{"compound": "Ga-doped a-Ti0.50Si0.50/Si contact (sample 17, dopant on Si site 1 in plane 3, with 4 Si neighbors)", "method": "PET-MAD (a learned potential, unrelaxed)", "bulk-to-site segregation energy [eV]": 0.102}
{"compound": "a Σ3(112) grain boundary in W with C in hole 1 and C in hole 3 and S for its roomy atom, in a 2-fold cell", "method": "PET-MAD (a learned potential)", "segregation energy per defect [eV]": -1.55, "excess volume V_ex [Å]": 1.17}
{"compound": "Si jump around site 12 (Si-O-Si bond angles of 133° and 130°) along O-Si⁴⁺-O in Si(111)/SiO2 interface model A", "method": "HSE06", "defect formation energy E_form, taking the atom in crystalline silicon as the reference [eV]": 4.84, "net energy change on hopping [eV]": -1.16, "diffusion barrier [eV]": 0.0237}
{"compound": "second variant of the (10-13) grain boundary in ruthenium with oxygen occupying interstice 1", "method": "PET-MAD (a learned potential)", "segregation energy per defect [eV]": -0.527, "grain boundary energy [J/m²]": 0.538, "excess volume V_ex [Å]": 0.346}
{"compound": "H2(H3SiO)Si-OCF3 fragmentation with release of COF2", "method": "ωB97M-V (Psi4)", "activation barrier [eV]": 1.373, "reaction energy ΔE [eV]": 0.002}
{"compound": "selenium atom migrating via Si⁴⁺–N–Si⁴⁺, where nitrogen replaces the bridging oxygen, in the amorphous SiO2 network (structural model B, across 1, Si–O–Si angle of 114°)", "method": "r2SCAN (VASP, on a learned potential's structure)", "net energy change on hopping [eV]": -0.167, "diffusion barrier [eV]": 0.59}
{"compound": "Si-doped Ir Σ19(331) grain boundary (small-volume substitutional site)", "method": "LDA (SIESTA, on a learned potential's structure, single-ζ)", "specific grain boundary resistance [fΩ m²]": 0.8539}
{"compound": "Sb_Si at the a-Ti0.50Si0.50/Si contact (sample 9, plane 2, site 2, neighbours: 2 Ti, 4 Si)", "method": "a tunnelling model on r2SCAN (VASP, relaxed, spin orbit: False)", "decimal logarithm of the specific contact resistivity in ohm cm²": -9.36}
{"compound": "Σ5(210) grain boundary in Rh with S at interstitial site 1 and substitutional Si at the tight site", "method": "LDA (CP2K, on a learned potential's structure)", "specific grain boundary resistance [fΩ m²]": 1.245}
{"compound": "a Σ9(221) grain boundary in Cu with its roomy atom taken out", "method": "r2SCAN", "segregation energy per defect [eV]": -1.10, "grain boundary energy [J/m²]": 0.927, "excess volume V_ex [Å]": 0.341, "specific grain boundary resistance [fΩ m²]": 0.1958}
{"compound": "Se_Si at the a-Ti0.50(Si,Ge)0.50/Si0.5Ge0.5 contact (sample 11, plane 1, site 1, neighbours: 2 Ge, 2 Si)", "method": "PET-MAD (a learned potential, unrelaxed)", "bulk-to-site segregation energy [eV]": -0.854}
{"compound": "Ga_Si at the a-Ti0.50(Si,Ge)0.50/Si0.5Ge0.5 contact (sample 3, plane 3, site 1, neighbours: 2 Ge, 2 Si)", "method": "r2SCAN", "volume expansion caused by the dopant [Å³]": -4.83, "residual energy (dopant removed) [eV]": 0.0012, "magnitude of the irreversible volume change left after dopant removal [Å³]": 0.19}
{"compound": "oxygen on the Ru(0001)-supported Rh monolayer following 30 L O2 exposure at 400 K", "method": "BEEF-vdW (VASP)", "differential O adsorption energy at the final coverage [eV]": -1.59, "average adsorption energy per O atom [eV]": -1.65}
{"compound": "S diffusion along the Si²⁺-O-Ge path with Ge on the Si⁴⁺ site in Si(001)/SiO2 interface model A (across 15, Si-O-Si bond angle 142°)", "method": "PET-MAD (a learned potential, repeats: 2x2x1)", "defect formation energy E_form, taking the atom in crystalline silicon as the reference [eV]": 1.64, "net energy change on hopping [eV]": -0.179}
{"compound": "Σ5(210) grain boundary in Mo, second form, with S for its roomy atom and S for its tight atom", "method": "PET-MAD (a learned potential)", "segregation energy per defect [eV]": -2.94, "excess volume V_ex [Å]": 0.748}
{"compound": "a (21-30) grain boundary in Ru", "method": "r2SCAN (our DFT code, on a learned potential's structure)", "specific grain boundary resistance [fΩ m²]": 0.5854}
{"compound": "oxygen on Mo(110)", "method": "r2SCAN (VASP)", "ΔE_ads(O, θ = 1/4 ML) [eV]": -4.31, "adsorption energy of oxygen on increasing the coverage from 1/4 to 1/2 ML [eV]": -4.13, "work-function change Δφ at 1/4 monolayer [eV]": 0.09, "perpendicular O–substrate stretch at θ = 1/4 ML [cm⁻¹]": 491}
{"compound": "Σ5(310) Mo GB co-doped with C (interstitial position 1 and open substitutional position) and O (interstitial position 2)", "method": "r2SCAN (CP2K, on a learned potential's structure, mesh ang: 28, transmission mesh ang: 130)", "specific grain boundary resistance [fΩ m²]": 2.353}
{"compound": "silicon contacted by amorphous Ti0.50Si0.50 (wide sample 3) with the Si atom at site 7 of plane 1 (first neighbours: 5 Ti, 2 Si) replaced by S", "method": "HSE06 + SOC", "bulk-to-site segregation energy [eV]": -2.66, "electron injection barrier shift [eV]": 0.00257}
{"compound": "O migration along the O–Si⁴⁺–O path at the Si(001)/SiO2 interface (model B, around site 9, Si–O–Si angles 137° and 151°)", "method": "PET-MAD (a learned potential)", "net energy change on hopping [eV]": 0.0953, "diffusion barrier [eV]": 1.05}
{"compound": "P migration along the Si⁰–Si²⁺–O path at the Si(001)/SiO2 interface under -11.0% strain (model A, entry 20, Si–Si distance 2.36 Å, Si–O–Si angle 139°)", "method": "PET-MAD (a learned potential)", "defect formation energy E_form, taking the atom in crystalline silicon as the reference [eV]": 2.41, "net energy change on hopping [eV]": -0.938}
{"compound": "Sn_Si at the a-Ti0.50Si0.50/Si contact (sample 7, plane 1, site 1, neighbours: 3 Ti, 3 Si)", "method": "r2SCAN (VASP, relaxed)", "bulk-to-site segregation energy [eV]": -0.457, "electron injection barrier shift [eV]": -0.037, "volume expansion caused by the dopant [Å³]": 8.11}
{"compound": "the insertion of AlCl into ClH2Si-Cl", "method": "CCSD(T) at the basis limit", "insertion barrier ΔE‡ [kJ mol⁻¹]": 77.24, "E(products) − E(reactants) [kJ mol⁻¹]": -120.88}
{"compound": "Cu Σ13(510) GB + S_Cu (open site)", "method": "PET-MAD (a learned potential)", "segregation energy per defect [eV]": -0.691, "grain boundary energy [J/m²]": 0.589, "excess volume V_ex [Å]": 0.786}